Calculated properties

Tl2MgSnTe4 [P4/nbm] / r²SCAN+rVV10 / enthalpy of formation: -0.50 eV/atom
Fe4Ni4N [I4/mmm] / r2SCAN / crystallographic density D<sub>x</sub>: 8.15 g/cm^3 / energy relative to the most stable decomposition products: 78 meV/atom / cohesive energy per atom: 4.72 eV/atom / electronic DOS g(E<sub>F</sub>): 0.56 per eV per atom
orthorhombic gadolinium ruthenium oxide (GdRuO<sub>4</sub>) [Pca2<sub>1</sub>] / r2SCAN / magnetization M: 0.00 μB/atom
BiHg3Se4I [P63mc] / DD-r²SCANH with spin-orbit coupling / calculated energy band gap: 1.94 eV
tetragonal LiCuP<sub>2</sub>N<sub>4</sub> [I-4] / AFQMC on cohesion (against r²SCAN) / AFQMC correction to the cohesive energy: 0.03 eV/atom
orthorhombic yttrium iron germanide (YFeGe) [Cmcm] / r2SCAN / largest atomic magnetic moment: 2.69 μ_B / magnetisation μ<sub>0M</sub>: 0.00 T / magnitude of the spin polarization at the Fermi level: 0.00 % / min(E<sub>non</sub>-FM) − E<sub>FM</sub>: -41.8 meV per magnetic atom
trigonal LiBa<sub>4</sub>MnWTeO<sub>12</sub> [P3m1], double counting: following, kelvin: 600 / PBEsol+DMFT at 600 K, paramagnetic / band gap of the paramagnetic state from DMFT: 1.3 eV / largest long-lived local moment along one axis in paramagnetic DMFT: 4.79 μ_B / largest unscreened (instantaneous) local moment along one axis within DMFT: 4.81 μ_B
MgZnBeO3 [Pna21] / r2SCAN / average volume per atom: 9.8 Å^3/atom
LaTaON2 [Ima2], (301) surface / r²SCAN+rVV10 / E<sub>surf</sub>: 1.90 J/m²
monoclinic RbCdInBi<sub>2</sub> intermetallic [P2<sub>1</sub>/m], (201) facet / r²SCAN+rVV10 / WF: 3.62 eV
LuSc3C3 [R3c] / PBEsol / modulus of rigidity (G): 68 GPa / E-modulus: 171 GPa
monoclinic lanthanum indium selenide (LaInSe<sub>3</sub>) [C2/m] / r²SCAN+rVV10 / average volume per atom: 29.1 Å^3/atom
monoclinic copper molybdenum oxide (Cu<sub>3</sub>MoO<sub>3</sub>) [P2<sub>1</sub>/m] / r2SCAN / average volume per atom: 12.6 Å^3/atom
orthorhombic calcium hafnium oxide (Ca<sub>3</sub>HfO<sub>5</sub>) [Pmma], spin-paired calculation / r2SCAN / average volume per atom: 14.8 Å^3/atom
tetragonal lanthanum manganese phosphide (LaMn<sub>2</sub>P<sub>4</sub>) [I4/mmm] / r2SCAN / magnetization M: 0.50 μB/atom
rhombohedral bismuth niobium rhenium oxide (BiNbReO<sub>6</sub>) [R3] / r²SCANh / average volume per atom: 13.8 Å^3/atom